Simulation summary

r²SCAN+D4 predicts that the (010) facet of Cd1 Hg2 Se1 Te2 (space group Cmc2₁, No. 36) (11.7 Å thick film) has a conduction band minimum below the vacuum level of 4.4 eV.
HSE03 gives the (101) facet of rutile vanadium dioxide (space group P4₂/mnm, No. 136) (9.5 Å thick film) (remark: doubtful) a conduction band minimum below the vacuum level of 5.1 eV.
TASK predicts that the (110) facet of Cu1 Sb1 Sn1 (space group F4̄3m, No. 216) (6.9 Å thick film) has a conduction band minimum below the vacuum level of 4.0 eV.
GGA-PBEsol predicts that the (010) facet of Hf1 Se3 Tl2 (space group P2₁/m, No. 11) (7.9 Å thick film) has a conduction band minimum below the vacuum level of 3.6 eV.